Calculated properties

formula  space group  system  functional  remark  result
Ba₂Pt₆AlP(112̄0) slab  No. 166  9.8 Å film  DFT-PBEsol  -  density of states within about 0.2 eV of the Fermi level 0.572 states/eV per atom
WIr₅Al₄  No. 123  -  DFT-r2SCAN  -  density of states within about 0.2 eV of the Fermi level 0.210 states/eV per atom
Y₃C(112̄0) slab  No. 166  8.9 Å film  rMS-RPBEl  -  density of states within about 0.2 eV of the Fermi level 1.080 states/eV per atom
Ta₂Mo₃S₁₀  No. 8  freestanding sheet, 1 layer  rev-vdW-DF2  -  density of states within about 0.2 eV of the Fermi level 0.317 states/eV per atom
Ba₂AuO₄(001) slab  No. 139  19.3 Å film  DFT (LDA)  -  density of states within about 0.2 eV of the Fermi level 0.169 states/eV per atom
Ti₈Ta(110) slab  No. 139  6.1 Å film  HSEsol  -  density of states within about 0.2 eV of the Fermi level 1.374 states/eV per atom
Fe₄Ge  No. 87  -  DFT-HSE06  -  density of states within about 0.2 eV of the Fermi level 0.412 states/eV per atom; spin polarisation near the Fermi level -44.25 %; largest spin moment on one atom 2.874 μB
CaTi2N3  Immm  (010) surface, 8.3 Å film  mBEEF  -  density of states within about 0.2 eV of the Fermi level 0.352 states/eV per atom
Ti₃Pt₂PdZn₂Al(010) slab  No. 38  12.8 Å film  r2SCAN+SOC  -  density of states within about 0.2 eV of the Fermi level 0.794 states/eV per atom
AuAg₂(100) slab  No. 71  5.7 Å film  DFT-HSE06  doubtful  density of states within about 0.2 eV of the Fermi level 0.307 states/eV per atom
HfGe(010) slab  No. 63  10.0 Å film  DFT-PBEsol  -  density of states within about 0.2 eV of the Fermi level 0.596 states/eV per atom
La₂Pd₆B(0001) slab  No. 164  21.2 Å film  DFT-HSE06  -  density of states within about 0.2 eV of the Fermi level 0.285 states/eV per atom
WV₃Se₈  No. 8  freestanding sheet, 2 layers  r2SCAN+rVV10  -  density of states within about 0.2 eV of the Fermi level 0.157 states/eV per atom; largest spin moment on one atom 1.159 μB
SrNi2Ge2  I4/mmm  (101) surface, 3.8 Å film  HISS  doubtful  density of states within about 0.2 eV of the Fermi level 0.264 states/eV per atom
Pd₃Te₄(101̄1) slab  No. 166  3.5 Å film  DFT-PBEsol  -  density of states within about 0.2 eV of the Fermi level 0.333 states/eV per atom
TaMo₂S₆  No. 8  freestanding sheet, 1 layer  HSE06+D3(BJ)  -  density of states within about 0.2 eV of the Fermi level 0.197 states/eV per atom
L12 Pu₃Ga(111) slab  -  10.3 Å film  DFT-r2SCAN  not the ground state  density of states within about 0.2 eV of the Fermi level 1.092 states/eV per atom; spin polarisation near the Fermi level 67.64 %; largest spin moment on one atom 5.689 μB
ZrPtSi₂  No. 63  -  r2SCAN+SOC  -  density of states within about 0.2 eV of the Fermi level 0.173 states/eV per atom
V₃Mo  No. 63  -  r2SCAN+SOC  -  density of states within about 0.2 eV of the Fermi level 1.294 states/eV per atom
Ni₂SnSb(112̄0) slab  No. 187  3.9 Å film  HSE12s  doubtful  density of states within about 0.2 eV of the Fermi level 0.319 states/eV per atom
Zr₃FeN(110) slab  No. 63  9.3 Å film  DFT-PBEsol  -  density of states within about 0.2 eV of the Fermi level 0.845 states/eV per atom
Co₄Pt₂Cu(112̄0) slab  No. 166  3.9 Å film  DFT-r2SCAN  -  density of states within about 0.2 eV of the Fermi level 0.894 states/eV per atom; spin polarisation near the Fermi level -49.57 %; largest spin moment on one atom 2.099 μB
Pd₂NiSn₄(101̄1) slab  No. 166  3.6 Å film  DFT-PBEsol  doubtful  density of states within about 0.2 eV of the Fermi level 0.651 states/eV per atom
Sc4PdIn3  -  (110) film, about 9 Å thick (on the ordered crystal's own axes), with Al for the outermost In  DFT-HSE06  -  density of states within about 0.2 eV of the Fermi level 0.477 states/eV per atom